Crystal & Space group & Case & Theory & Remark & Result & experimental value \\
\hline
AgHgLi₆ & P4/mmm, tetragonal & - & DFT-LDA & - & electronic DOS in a window of about ±0.4 eV centered on the Fermi energy 0.418 states/eV per atom & - \\
TiVO4 & Cmmm & neutral O vacancy (next to 1 Ti and 2 V), 24-atom cell, from the pure elements & DFT (PBE) & - & ΔE_f 3.2 eV & - \\
TaNbW₂O₈ & Cmmm, orthorhombic & (010) surface plane, 7.0 Å film & DFT-LDA & - & average nearest-neighbour interatomic distance 1.929 Å; film thickness measured between the outermost atomic centers 7.037 Å; minimum distance between any two atoms 1.836 Å & - \\
In₄P₂AsSb & R3m, rhombohedral & neutral P vacancy (site 2 of 2), 32-atom cell & DFT (PBE) & - & average outward movement of the atoms coordinating the defect site -0.280 Å; max. displacement of host atoms 0.661 Å & - \\
HfTaC₂ & R-3m, rhombohedral & - & PET-OMAD-S (machine-learned potential) & - & volume 12 A^3/atom & - \\
AlCu & - & thin (11-20)-oriented layer, about 8 Å thick ({110} on the underlying cubic axes), with Rh for the outermost Cu & DFT (PBEsol) & doubtful & electronic DOS in a window of about ±0.2 eV centered on the Fermi energy 0.419 states/eV per atom & - \\
o-HfO₂ & Pca2₁, orthorhombic & (100) surface plane, 10.5 Å film & rev-vdW-DF2 & - & calculated electronic band gap 4.0 eV & bulk HfO2 (phase not stated): band gap = 5.68 eV (approximate value) \\
alpha-Zr & - & (0001) surface plane, 7.7 Å film & DFT (PBEsol) & - & surface energy 1.8 J/m2 & Zr (α (hcp), P63/mmc): mean surface energy = 1.9 J/m² \\